Q: What does PBEsol give for ZrFe4Al8 (I4/mmm) (at 5 GPa)?
A: The magnetic moment is 0.35 μB/atom.

Q: What does PBEsol give for Co₂AlGe (#225)?
A: The second-order elastic constant C12 is 154.4 GPa, the second-order elastic constant C44 is 109.6 GPa, the largest local spin magnetic moment μ_spin is 0.603 μB, the Poisson's ratio (Voigt–Reuss–Hill average) is 0.304, the longitudinal wave velocity of the polycrystalline aggregate is 6.340 km/s and the vt (polycrystal) is 3.365 km/s.

Task: estimate the BEEF-vdW result for TiPtNiHg (#119).
Answer: ΔEf -0.23 eV per atom

Task: estimate the OFR2 result for W₆NiGa (#200) (+2.4% biaxial strain in the (110) plane).
Answer: density of states N(E) averaged over approximately EF ± 0.2 eV 0.599 states/eV per atom

Task: estimate the rev-vdW-DF2 result for TlSeS (P21/c) (remark: doubtful: the cell's symmetry or starting geometry may have kept it from a lower structure).
Answer: minimum first-shell coordination distance d_min of S 2.560 Å and maximum first-shell bond length around sulfur 2.564 Å

Q: What does MACE-MPA-0 (machine-learned potential) give for MnFe₄Pt₂Ni (#6)?
A: The shear modulus (VRH average) is 76.44 GPa, the Hill Young's modulus EH is 199.2 GPa, the highest zone-center phonon frequency of the computed cell is 253.1 cm-1, the energy relative to the ordered Pmmm structure is 4.896 meV/atom, the Poisson's ratio (Voigt–Reuss–Hill average) is 0.303 and the longitudinal wave velocity of the polycrystalline aggregate is 4.831 km/s.

Task: estimate the PBEsol result for La₂TbAg (#44) (remark: not the ground state).
Answer: ΔEf -0.09 eV per atom

Task: estimate the PBEsol result for AuNi₂IO₆ (#146) (remark: doubtful: the cells may be in different spin or electronic states, so their differences needn't come from the stated change).
Answer: V/N 11.1 Å³ per atom

Task: estimate the MACE-MPA-0 (machine-learned potential) result for Cd₂La₃YO₈ (#38).
Answer: lowest optical phonon frequency at Γ (imaginary shown as negative) -202.9 cm-1

Q: What does HSE06+D3 give for B2Cl3I3 (P-6) (at 1.5 GPa)?
A: The volume change is -20.63 %.

Q: What does r²SCAN give for LaMnNP (P4/nmm) (spins alternating (001) planes)?
A: The calculated band gap is 0.00 eV.

Q: What does PBEsol give for CeRu₂Sb₂ (#139)?
A: The density ρ is 9.342 g cm⁻³, the average nearest-neighbor distance is 2.719 Å, the lattice parameter a is 4.359 Å, the lattice parameter c is 10.96 Å and the ⟨dNN⟩ (Sb site, 5-fold coordination) is 2.607 Å.

Task: estimate the LDA result for Au5CoNi2 (I4/mmm).
Answer: magnetic moment 0.32 μB/atom

Q: What does HSE06 give for PdFeO2 (R-3m) (on the lattice of PdCoO2) (remark: doubtful: the run may have ended in a false, metastable or unconverged electronic or spin state)?
A: The density of states N(E) averaged over approximately EF ± 0.2 eV is 0.067 states/eV per atom, the spin polarization near EF is -17.32 % and the largest local spin magnetic moment μ_spin is 1.049 μB.

Q: What does rVV10 give for C₄H₆ (#12) (-1.5% biaxial strain in the (001) plane)?
A: The harmonic mean of the directional hole effective masses is 1.235 m_e, the energy relative to the unstrained structure is 0.246 meV/atom and the mean biaxial stress (tension positive) is -0.298 GPa.

Q: What does SG4 give for Cu₃In₂ (#164) (on the lattice of Ni3In2)?
A: The calculated band gap is 0.00 eV.